When ordered InP0.25Sb0.75 (space group R3m, #160) is calculated with GGA-PBEsol, the elastic Debye temperature is 206.8 K. When Mg2Zn3S3O2 (space group P1, #1) is calculated with r²SCAN, the elastic Debye temperature is 395.0 K. We ran PET-OMat-S (machine-learned potential) on Ba2GeTe4 (space group P21/m) and found that its elastic Debye temperature is 120.7 K. When CuInSeS (space group Cc, #9) is calculated with r²SCAN, the elastic Debye temperature is 258.5 K. When NaYTl2Cl6 (space group R-3) is calculated with GGA-PBEsol, the elastic Debye temperature is 127.3 K. We ran GGA-PBEsol on Ni2Cu13 (space group P-1, #2) and found that its elastic Debye temperature is 395.7 K. We ran GGA-PBEsol on La3GeS2 (space group Immm) and found that its elastic Debye temperature is 299.3 K. We ran GGA-PBEsol on Cs2TeO2F4 (space group C2/m, #12) and found that its elastic Debye temperature is 167.4 K. When SrCa2O3 (space group P-3m1) is calculated with LDA, the elastic Debye temperature is 587.1 K. When Ta2MoPd (space group P4/mmm) is calculated with GGA-PBEsol, the elastic Debye temperature is 302.8 K. When InGaP2 (space group Cmmm) is calculated with GGA-PBEsol, the elastic Debye temperature is 304.6 K. When Y2PtGa2 (space group C2/m, #12) is calculated with GGA-PBEsol, the elastic Debye temperature is 276.3 K.